Computed values

According to r²SCAN ΔSCF, a Ga atom (neighbours O at 1.92, 1.97, 2.00, 2.00 and 2.05 Å; H at 1.78 Å; nearest metal In at 3.01 Å; 1.78 Å from the defect) at interstitial H (charge -1; as H on metal; nearest metals Ga at 1.8 Å, In at 2.0 Å, Ga at 2.8 Å, Ga at 3.0 Å and Ga at 3.2 Å) in amorphous In-Ga-Zn-O (In:Ga:Zn = 2:3:1) (remark: not checked against measurements; a learned potential made the glass; usually not the lowest form at this charge; without the cell's charged background, about 0.2 eV higher per unit of positive charge) has a core-electron binding energy shift ΔCEBE of Ga 2p from the Ga mean in the defect-free film of -0.26 eV. At the HSE06 ΔSCF on r²SCAN geometries level, a Ga atom (with a share of the trapped electrons; neighbours O at 1.85, 1.89 and 1.95 Å; nearest metal Ga at 2.54 Å; 2.38 Å from the defect) at interstitial H (charge -1; as a hydroxyl; nearest metals Ga at 2.4 Å, In at 2.7 Å, In at 2.8 Å, Ga at 3.1 Å and Zn at 3.4 Å) in amorphous In-Ga-Zn oxide (In:Ga:Zn = 1:3:2) (remark: not checked against measurements; a learned potential made the glass; metals trap two of the electrons, and in HSE06 such forms are almost never as stable as charge +1; without the cell's charged background, about 0.2 eV higher per unit of positive charge) shows a core-electron binding energy shift ΔCEBE of Ga 2p from the Ga mean in the defect-free film of -0.56 eV. According to r²SCAN ΔSCF, a Ga atom (neighbours O at 1.80, 1.81, 1.84 and 1.95 Å; nearest metal Zn at 3.06 Å; 2.32 Å from the defect) at interstitial H (charge +1; as a hydroxyl; nearest metals Ga at 2.3 Å, Zn at 2.6 Å, Zn at 2.9 Å, Zn at 3.6 Å and Zn at 3.6 Å) in amorphous InGaZnO4 of low density (5.53 g/cm³) (remark: not checked against measurements; a learned potential made the glass; includes a lasting rearrangement of the glass; without the cell's charged background, about 0.2 eV higher per unit of positive charge) has a core-electron binding energy shift ΔCEBE of Ga 2p from the Ga mean in the defect-free film of -0.06 eV. According to PBEsol ΔSCF on r²SCAN geometries, a phosphorus–phosphorus defect pair (P$_{N}$–P$_{N}$) in wurtzite GaN (charge 0, atom: Ga with 2 N at 1.91 to 1.92 Å and 2 P at 2.20 Å, 2.2 Å from the defect) (remark: such values missed their lab check, which had only other elements) has a Ga 2p binding energy shift with respect to the pristine bulk of -0.28 eV. At the HSE06 ΔSCF level, a Ga atom (bonded to 5 O at 1.84 to 2.11 Å; 6.9 Å into the amorphous InGaZnO4 from the interface) in a stack of amorphous HfO$_2$ film on amorphous InGaZnO$_4$ (remark: atoms' shifts narrowly missed their lab check; one small model of the interface) shows a ΔE$_B$(Ga 2p) referenced to the average line position inside the a-InGaZnO$_4$ layer of 0.25 eV. According to PBEsol ΔSCF on r²SCAN geometries, C on O's site next to interstitial H in β-Ga2O3 [C2/m] (charge +1, on the O site with 3 Ga at 1.84 to 1.94 Å, atom: Ga with 5 O at 1.95 to 2.23 Å and 1 C at 1.98 Å, 2.0 Å from the defect) (remark: such values missed their lab check, which had only other elements) has a Ga 2p core-level shift relative to the same site in the perfect crystal of -0.15 eV and a Ga 2p core-level shift with respect to the site-averaged pristine bulk value of -0.22 eV. According to LAK ΔSCF on r²SCAN geometries, a Ga atom (neighbours O at 1.82, 1.85 and 1.87 Å; H at 1.55 Å; nearest metal Ga at 3.10 Å; 1.55 Å from the defect) at an O vacancy holding two H (charge 0; as two H on metals; the missing O was bonded to 2 Ga and 2 Zn; nearest metals Zn at 1.8 Å, Ga at 2.0 Å, Ga at 2.1 Å, Zn at 2.3 Å and Ga at 3.3 Å) in amorphous gallium-zinc oxide (5:1 Ga:Zn) (remark: not checked against measurements; a learned potential made the glass) has a core-electron binding energy shift ΔCEBE of Ga 2p from the Ga mean in the defect-free film of -0.30 eV. According to r²SCAN ΔSCF on HSE06 geometries, a Ga atom (bonded to 3 N at 1.87 to 1.90 Å; 2.2 Å from the defect's centre; 1.3 Å into the Al0.25Ga0.75N from the interface at the Ga face (0001) of Al0.25Ga0.75N) at an O vacancy (charge +2; 0.8 Å into the amorphous Al2O3 from the interface at the Ga face (0001) of Al0.25Ga0.75N) in a stack of Al$_2$O$_3$/Al$_{0.25}$Ga$_{0.75}$N(0001) (remark: atoms' shifts narrowly missed their lab check; one small model of the interface; the glass has partly ordered) has a Ga 2p core-level shift (CLS) referenced to the same atom in the defect-free cell of 1.57 eV. At the r²SCAN ΔSCF on HSE06 geometries level, a Ga atom (bonded to 4 O at 1.83 to 1.95 Å; 2.5 Å from the defect's centre; 5.1 Å into the amorphous InGa3Zn2O8 from the interface) at an O vacancy (charge 0; 4.1 Å into the amorphous InGa3Zn2O8 from the interface) in a stack of amorphous HfO$_2$ film on amorphous InGa$_3$Zn$_2$O$_8$ (remark: atoms' shifts narrowly missed their lab check; one small model of the interface; includes a wider rearrangement of the stack) shows a gallium 2p binding energy minus its average over the interior of the amorphous InGa$_3$Zn$_2$O$_8$ lacking the defect of 0.24 eV. According to LAK ΔSCF on r²SCAN geometries, a Ga atom (with a share of the trapped electrons; neighbours O at 1.87, 1.88 and 2.03 Å; nearest metal In at 2.68 Å; 3.89 Å from the defect) at interstitial H (charge -1; as a hydroxyl; nearest metals Ga at 2.4 Å, Ga at 2.5 Å, Ga at 2.5 Å, Ga at 2.8 Å and In at 2.9 Å) in amorphous indium-gallium oxide (1:1 In:Ga) (remark: not checked against measurements; a learned potential made the glass; it may ionize in a larger cell; metals trap two of the electrons, and in HSE06 such forms are almost never as stable as charge +1; includes a lasting rearrangement of the glass; without the cell's charged background, about 0.2 eV higher per unit of positive charge) has a core-electron binding energy shift ΔCEBE of Ga 2p from the Ga mean in the defect-free film of -1.29 eV. According to r²SCAN ΔSCF, a Ga atom (with a share of the trapped electrons; neighbours O at 1.85, 1.89 and 1.90 Å; nearest metal In at 2.50 Å; 2.46 Å from the defect) at interstitial H (charge -1; as a hydroxyl; nearest metals Ga at 2.5 Å, Ga at 2.5 Å, In at 2.5 Å, In at 2.6 Å and In at 2.7 Å) in amorphous indium-gallium oxide (3:1 In:Ga) (remark: not checked against measurements; a learned potential made the glass; metals trap two of the electrons, and in HSE06 such forms are almost never as stable as charge +1; without the cell's charged background, about 0.2 eV higher per unit of positive charge) has a core-electron binding energy shift ΔCEBE of Ga 2p from the Ga mean in the defect-free film of -0.13 eV. At the LAK ΔSCF on r²SCAN geometries level, a Ga atom (with a share of the trapped electrons; neighbours O at 1.86, 1.90 and 1.94 Å; nearest metal In at 2.76 Å; 3.07 Å from the defect) at interstitial H (charge -1; as a hydroxyl; nearest metals Zn at 2.7 Å, Ga at 2.7 Å, Zn at 2.7 Å, In at 2.8 Å and In at 3.0 Å) in amorphous In-Ga-Zn-O (In:Ga:Zn = 4:2:3) (remark: not checked against measurements; a learned potential made the glass; metals trap two of the electrons, and in HSE06 such forms are almost never as stable as charge +1; includes a lasting rearrangement of the glass; without the cell's charged background, about 0.2 eV higher per unit of positive charge) shows a core-electron binding energy shift ΔCEBE of Ga 2p from the Ga mean in the defect-free film of -0.26 eV. At the HSE06 ΔSCF on r²SCAN geometries level, a Ga atom (with a share of the trapped electrons; neighbours O at 1.84, 1.85, 1.86 and 1.89 Å; nearest metal Ga at 2.96 Å; 2.4 Å from the defect) at an O vacancy (charge 0; the missing O was bonded to 1 In, 1 Ga and 1 Zn; nearest metals Zn at 1.7 Å, In at 1.8 Å, Ga at 2.4 Å, Zn at 2.9 Å and In at 3.2 Å) in amorphous In-Ga-Zn-O (In:Ga:Zn = 2:1:2) (remark: not checked against measurements; a learned potential made the glass) shows a core-electron binding energy shift ΔCEBE of Ga 2p from the Ga mean in the defect-free film of 0.08 eV. At the PBEsol ΔSCF on r²SCAN geometries level, a nitrogen–vacancy defect pair (N$_{As}$–Va$_{Ga}$) in zinc-blende GaAs (charge -3, atom: Ga with 1 N at 1.92 Å and 3 As at 2.51 to 2.53 Å, 1.9 Å from the defect) (remark: such values missed their lab check, which had only other elements; one k-point can split like atoms by about 0.3 eV) shows a Ga 2p binding energy shift with respect to the pristine bulk of -0.64 eV. According to HSE06 ΔSCF on r²SCAN geometries, a Ga atom (neighbours O at 1.79, 1.85, 1.85 and 1.87 Å; nearest metal In at 3.07 Å) in amorphous In-Ga-Zn oxide (In:Ga:Zn = 10:1:1) (defect-free, quenched sample 2) (remark: not checked against measurements; a learned potential made the glass) has a core-electron binding energy shift ΔCEBE of Ga 2p from the Ga mean in the defect-free film of -0.08 eV. According to LAK ΔSCF on r²SCAN geometries, a Ga atom (with a share of the trapped electrons; neighbours O at 1.89, 1.92 and 1.97 Å; nearest metal Ga at 2.41 Å; 1.69 Å from the defect) at an O vacancy holding one H (charge -1; as H on metal; the missing O was bonded to 1 In, 2 Ga and 1 Zn; nearest metals Ga at 1.7 Å, Ga at 1.7 Å, Zn at 1.9 Å, In at 2.6 Å and Ga at 3.2 Å) in amorphous In-Ga-Zn-O (In:Ga:Zn = 1:3:6) (remark: not checked against measurements; a learned potential made the glass; metals trap two of the electrons, and in HSE06 such forms are almost never as stable as charge +1; without the cell's charged background, about 0.2 eV higher per unit of positive charge) has a core-electron binding energy shift ΔCEBE of Ga 2p from the Ga mean in the defect-free film of -0.22 eV. At the PBEsol ΔSCF on HSE06 geometries level, a Ga atom (bonded to 4 N at 1.94 to 1.97 Å; 3.4 Å from the defect's centre; 3.9 Å into the GaN from the interface at the N face (000-1) of GaN) at interstitial H (charge +1; 5.2 Å into the GaN from the interface at the N face (000-1) of GaN) in a stack of polar-oriented GaN with SiO$_2$ overlayers (remark: atoms' shifts narrowly missed their lab check; one small model of the interface) shows a Ga 2p core-level shift (CLS) referenced to the same atom in the defect-free cell of 0.28 eV, an initial-state Ga 2p binding energy shift relative to the same atom in the defect-free structure of 0.29 eV and a Ga 2p chemical shift due to final-state effects, relative to the same atom in the defect-free system of -0.01 eV. At the HSE06 ΔSCF on r²SCAN geometries level, a Ga atom (neighbours O at 1.85, 1.88, 1.95, 1.96 and 2.01 Å; nearest metal Zn at 2.80 Å) in amorphous In-Ga-Zn-O (In:Ga:Zn = 1:1:2) (no defects, quench #1) (remark: not checked against measurements; a learned potential made the glass) shows a core-electron binding energy shift ΔCEBE of Ga 2p from the Ga mean in the defect-free film of -0.20 eV. According to HSE06 ΔSCF on r²SCAN geometries, a Ga atom (neighbours O at 1.89, 1.95, 2.04 and 2.04 Å; H at 1.58 Å; nearest metal Ga at 2.89 Å; 1.58 Å from the defect) at interstitial H (charge -1; as H on metal; nearest metals Ga at 1.6 Å, In at 2.7 Å, Zn at 2.8 Å, In at 3.1 Å and Ga at 3.5 Å) in amorphous In-Ga-Zn-O (In:Ga:Zn = 2:2:1) (remark: not checked against measurements; a learned potential made the glass; usually not the lowest form at this charge; includes a lasting rearrangement of the glass; without the cell's charged background, about 0.2 eV higher per unit of positive charge) has a core-electron binding energy shift ΔCEBE of Ga 2p from the Ga mean in the defect-free film of -0.18 eV. At the HSE06 ΔSCF on r²SCAN geometries level, a gallium–vacancy defect pair (Ga$_{Hf}$–Va$_{O}$) in monoclinic ordered Hf$_{0.5}$Zr$_{0.5}$O$_2$ [No. 7] (polar orthorhombic phase, Hf and Zr in alternate (001) planes, charge +1, on the O site with 2 Hf at 2.04 to 2.14 Å and 1 Zr at 2.17 Å, atom: Ga with 6 O at 1.89 to 2.46 Å, part of the defect) (remark: such values missed their lab check, which had only other elements) shows a Ga 2p XPS chemical shift vs. Ga on the Hf site (q = -1) of 0.27 eV. At the r²SCAN ΔSCF level, a Ga atom (with a share of the trapped electrons; neighbours O at 1.82, 1.92 and 1.96 Å; nearest metal Zn at 2.43 Å; 1.38 Å from the defect) at an O vacancy (charge 0; the missing O was bonded to 2 Ga and 1 Zn; nearest metals Ga at 1.4 Å, Zn at 1.8 Å, Ga at 2.1 Å, Ga at 3.3 Å and Zn at 3.3 Å) in amorphous gallium-zinc oxide (1:1 Ga:Zn) (remark: not checked against measurements; a learned potential made the glass) shows a core-electron binding energy shift ΔCEBE of Ga 2p from the Ga mean in the defect-free film of -0.37 eV. According to HSE06 ΔSCF on r²SCAN geometries, a Ga atom (with a share of the trapped electrons; neighbours O at 1.85, 1.88 and 1.93 Å; nearest metal Ga at 2.64 Å; 1.61 Å from the defect) at an O vacancy (charge 0; the missing O was bonded to 3 Ga; nearest metals Ga at 1.4 Å, Ga at 1.6 Å, Ga at 2.3 Å, Zn at 3.2 Å and Ga at 3.3 Å) in amorphous Ga-Zn oxide (Ga:Zn = 2:1) (remark: not checked against measurements; a learned potential made the glass) has a core-electron binding energy shift ΔCEBE of Ga 2p from the Ga mean in the defect-free film of -0.68 eV. According to HSE06 ΔSCF, a Ga atom (bonded to 3 O at 1.83 to 1.98 Å and 1 N at 1.89 Å; bonded to the added N; 3.9 Å into the amorphous InGaZnO4 from the interface) at an O vacancy with added N (charge -1; 2.5 Å into the amorphous InGaZnO4 from the interface) in a stack of amorphous Al2O3 on amorphous InGaZnO4 (remark: atoms' shifts narrowly missed their lab check; one small model of the interface; includes a wider rearrangement of the stack) has a Ga 2p core-level shift (CLS) referenced to the same atom in the defect-free cell of -0.67 eV.